| formula | space group | system | functional | remark | result |
|---|---|---|---|---|---|
| Pm-3m CoGa(110) on P3121 GeO2(10-11) | - | - | r2SCAN+rVV10 | this method failed a lab check: work of separation | work of separation 1.47 J m-2 |
| OsLaN3 | P2_1/c | - | r²SCAN | - | abs(C_Q) for Os 561 MHz; highest ν_NQR(Os) 286 MHz |
| IrRhFe6 | P4/mmm | - | r2SCAN with spin–orbit coupling | - | rhodium orbital moment m_orb for S ∥ c 0.059 μB; iridium orbital moment m_orb for S ∥ c 0.096 μB; orbital moment μ_L of Rh for spins parallel to the a axis 0.052 μB; orbital moment μ_L of Ir for spins parallel to the a axis 0.090 μB |
| ScYO3 | P6_3cm | neutral vacancy on the Y sublattice, 4b site (1/3, 2/3, 0.04), Y-rich conditions | r²SCAN | - | formation energy without structural relaxation 15.97 eV |
| CuCa2Sr | P4/mmm | - | r²SCAN | - | D(E_F) 0.49 per eV per atom; bare Sommerfeld coefficient 4.60 mJ/(mol K²) |
| YFeIrO6 | P-31c | - | r2SCAN+U | - | abs(C_Q) for Ir 37.7 MHz; highest ν_NQR(Ir) 18.9 MHz |
| AcAg2Cs3F9 | P-3m1 | - | HSE06 | - | maximum magnitude of the atomic-sphere moment μ(Ag) 0.34 μB; maximum magnitude of the atomic-sphere moment μ(F) 0.18 μB |
| TlAu2Fr2 | C2/c | - | r²SCAN | - | EFG asymmetry (Tl) 0.88 |
| Fe10ZrLa | Pmmm | - | r²SCAN | - | d ln M/d ln V 0.73; bulk modulus B 122 GPa |
| Ga0.9375In0.0625Sb/InSb0.3125As0.6875 heterostructure, (001) orientation, at the in-plane lattice constant of InSb0.3125As0.6875 | - | - | HSE06 with spin–orbit coupling | - | calculated band gap E_g of InSb0.3125As0.6875 0.073 eV |
| CoPtGa2 | P4/mmm | - | r2SCAN with spin–orbit coupling | - | cobalt orbital moment m_orb for S ∥ c 0.023 μB; platinum orbital moment m_orb for S ∥ c 0.010 μB; gallium orbital moment m_orb for S ∥ c -0.003 μB; orbital moment μ_L of Ga for spins parallel to the a axis -0.003 μB |
| WNiP2 | P63/mmc | - | HSE06 with spin–orbit coupling | - | thermopower S (undoped, T = 300 K) -2 μV K⁻¹; thermopower S (undoped, T = 600 K) -6 μV K⁻¹; thermopower S (undoped, T = 900 K) -8 μV K⁻¹ |
| TiAuGa | P63/mmc | - | r²SCAN | - | abs(C_Q) for Au 229 MHz; highest ν_NQR(Au) 114 MHz |
| PtRu5V6 | Cmmm | - | r²SCAN | - | platinum electric field gradient (V_zz) 2.65 ×10²¹ V/m²; EFG asymmetry (Pt) 0.21 |
| MoInSrF6 | P-31c | - | r2SCAN with spin–orbit coupling | - | molybdenum orbital moment m_orb for S ∥ c -0.075 μB; orbital moment μ_L of Mo with magnetisation parallel to [1 −1 0] -0.066 μB |
| AuPt3La2Sb4 | P-4m2 | 197Au Mössbauer spectroscopy | r²SCAN | - | Mössbauer quadrupole splitting of gold -1.33 mm/s; gold electric field gradient (V_zz) -12.6 ×10²¹ V/m²; EFG asymmetry (Au) 0.00 |
| Sn3Bi2Te2S4 | R-3m | holes in the valence band | r2SCAN with spin–orbit coupling | The undoped crystal's own electrons and holes change the coefficient by 10 μV/K or more up to 10¹⁹ per cm³ at 300 K, up to 10²⁰ at 600 K and up to 10²⁰ at 900 K, and the second set's often at heavier doping and lower temperature too. Those values hang on the gap, and on giving electrons and holes the same relaxation time. r2SCAN usually makes a gap too narrow. HSE06 gives these bands a gap of 0.12 eV | (PF/τ)_max (300 K) 16 ×10¹⁰ W/(m K² s); (PF/τ)_max (600 K) 31 ×10¹⁰ W/(m K² s); (PF/τ)_max (900 K) 39 ×10¹⁰ W/(m K² s) |
| Lu2CoGa3 | P-3m1 | - | r2SCAN with spin–orbit coupling | - | MAE per unit volume 0.049 MJ/m³; magnetic anisotropy energy (MAE) 0.033 meV per magnetic atom |
| saltonseaite (MnNaK3Cl6) | - | - | r2SCAN with spin–orbit coupling | - | MAE per unit volume -0.0038 MJ/m³; magnetic anisotropy energy (MAE) -0.0066 meV per magnetic atom |
| Pt2IrFe2 | Immm | - | r2SCAN with spin–orbit coupling | - | orbital moment μ_L of Fe for b-axis magnetisation 0.072 μB; orbital moment μ_L of Pt for b-axis magnetisation 0.025 μB; iron orbital moment m_orb for S ∥ c 0.093 μB; platinum orbital moment m_orb for S ∥ c 0.064 μB |
| Ge8Te7Se | R3m | As on Ge's site, site 3a at 0 0 0.5, in the growth that favours it most | r2SCAN+rVV10 with HSE06 band edges | - | formation energy at the VBM for charge state +1 0.29 eV |
| pseudowollastonite-type BaGeO3 | C2/c | Co on Ge's site, site 8f at 0.12 0.46 0.25, in the growth that favours it most | r2SCAN with HSE06 band edges | - | formation energy at the VBM for charge state +1 -0.29 eV; formation energy at the VBM for charge state 0 0.97 eV |
| GaTe | R-3m | - | HSE06 with spin–orbit coupling | - | S_undoped(300 K) with DOS scattering 538 μV K⁻¹ |
| BaDyFe4O7 | P1 | - | r2SCAN+U | - | root-mean-square displacement of barium atoms along a at 298 K 0.112 angstrom; r.m.s. amplitude of vibration of barium parallel to the b axis at 298 K 0.120 angstrom; 298 K rms displacement ⟨u_c²⟩^(1/2) of barium atoms 0.110 angstrom; root-mean-square displacement of dysprosium atoms along a at 298 K 0.082 angstrom; r.m.s. amplitude of vibration of dysprosium parallel to the b axis at 298 K 0.078 angstrom; 298 K rms displacement ⟨u_c²⟩^(1/2) of dysprosium atoms 0.079 angstrom |
| PbVO5SeF | Pbca | at the r2SCAN geometry | G0W0@r2SCAN | - | calculated E_g^dir 4.69 eV |
| Fm-3m PbS(110)/Pm-3m K3AuO(110) interface | - | - | r2SCAN+rVV10 with HSE06 band edges | this method missed its lab check | VBO (PbS relative to K3AuO) 0.17 eV; CBO (PbS relative to K3AuO) -0.94 eV |
| Zn2Au2Sr | I4/mmm | - | r²SCAN | - | gold electric field gradient (V_zz) -13.3 ×10²¹ V/m²; EFG asymmetry (Au) 0.00 |
| IrCo2Nb2 | P4/mbm | - | r²SCAN | - | iridium electric field gradient (V_zz) 16.8 ×10²¹ V/m²; EFG asymmetry (Ir) 0.00; abs(C_Q) for Ir 331 MHz; highest ν_NQR(Ir) 166 MHz |
| In2ZnSe3S | P1 | - | r2SCAN+rVV10 and r2SCAN | - | polaronic hole mass 0.77 m_e |
| PtAuGe3 | C2/m | - | r²SCAN | - | platinum electric field gradient (V_zz) 13.5 ×10²¹ V/m²; EFG asymmetry (Pt) 0.97; gold electric field gradient (V_zz) -17.4 ×10²¹ V/m²; EFG asymmetry (Au) 0.72; abs(C_Q) for Au 230 MHz; highest ν_NQR(Au) 125 MHz |
| Zn3Ir2Ti4 | C2/m | 193Ir Mössbauer spectroscopy | r²SCAN | - | Mössbauer quadrupole splitting of iridium 1.63 mm/s; iridium electric field gradient (V_zz) 10.5 ×10²¹ V/m²; EFG asymmetry (Ir) 0.18 |
| rhombohedral AlLaO3 | - | Si–N defect pair (Si_Al–N_O) | HSE06 | N_O–Si_Al(+5) may not be converged | binding energy (p-type limit, E_F = E_v, positive = bound) -0.22 eV |